Simulation summary

r2SCAN+rVV10 gives Li3PaI2Cl6 (space group C2/m, no. 12) a distance to the next valence band of 0.00 eV.
r2SCAN+rVV10 predicts that Sr2P7I (space group P213) has a distance to the next valence band of 0.00 eV.